CsYCdTe3 (space group Cmcm) was studied in the study of doping limits (r²SCAN, against HSE06's band edges), where its n-type doping limit (E_CBM − EF) equals 0.41 eV and its VBM-referenced Fermi energy at the hole-doping limit equals -0.18 eV.
Li3SbO4 (space group P2/c) was studied in the study of doping limits (r²SCAN, against HSE06's band edges), where its n-type doping limit (E_CBM − EF) equals 0.53 eV.
Within the study of doping limits (r²SCAN+rVV10, against HSE06's band edges), Ge3As2Se6 (space group R-3m, no. 166) is found to have an n-type doping limit (E_CBM − EF) of 0.81 eV and a VBM-referenced Fermi energy at the hole-doping limit of -0.05 eV.
Within the study of doping limits (r²SCAN+rVV10, against HSE06's band edges), InSiTe3 (space group P-31m, no. 162) is found to have an n-type doping limit (E_CBM − EF) of -0.41 eV and a VBM-referenced Fermi energy at the hole-doping limit of -0.06 eV.
Within the study of doping limits (r²SCAN, against HSE06's band edges), Nb4Ni5Sn5 (space group I-4) is found to have an n-type doping limit (E_CBM − EF) of -0.66 eV and a VBM-referenced Fermi energy at the hole-doping limit of 0.44 eV.
Within the study of doping limits (r²SCAN, against HSE06's band edges), Cu2MgSnTe4 (space group I-42m) is found to have an n-type doping limit (E_CBM − EF) of 0.40 eV, a VBM-referenced Fermi energy at the hole-doping limit of 0.05 eV and a lesser of the p-type doping limit above EV and the n-type doping limit below EC of 0.05 eV.
LaBN2 (space group P-1, no. 2) was studied in the study of doping limits (r²SCAN+rVV10, against HSE06's band edges), where its n-type doping limit (E_CBM − EF) equals -0.40 eV and its VBM-referenced Fermi energy at the hole-doping limit equals 0.88 eV.
Within the study of doping limits (r²SCAN+rVV10, against HSE06's band edges), CdSb4Se7 (space group P-3m1, no. 164) is found to have an n-type doping limit (E_CBM − EF) of 0.16 eV, a VBM-referenced Fermi energy at the hole-doping limit of 0.02 eV and a lesser of the p-type doping limit above EV and the n-type doping limit below EC of 0.02 eV.
Al2Ba3P4 (space group Pnma, no. 62) was studied in the study of doping limits (r²SCAN+rVV10, against HSE06's band edges), where its n-type doping limit (E_CBM − EF) equals 0.00 eV and its VBM-referenced Fermi energy at the hole-doping limit equals 0.12 eV.
ordered Ba1.5Sr1.5SbN (space group P6_3/mmc, no. 194) was studied in the study of doping limits (r²SCAN, against HSE06's band edges), where its n-type doping limit (E_CBM − EF) equals -0.297 eV and its VBM-referenced Fermi energy at the hole-doping limit equals 0.24 eV.
GaIn4AgSe8 (space group P-42m, no. 111) was studied in the study of doping limits (r²SCAN+rVV10, against HSE06's band edges), where its n-type doping limit (E_CBM − EF) equals 0.10 eV and its VBM-referenced Fermi energy at the hole-doping limit equals 0.56 eV.
Within the study of doping limits (r²SCAN, against HSE06's band edges), InCuGeSe4 (space group I-4, no. 82) is found to have an n-type doping limit (E_CBM − EF) of 0.51 eV and a VBM-referenced Fermi energy at the hole-doping limit of 0.30 eV.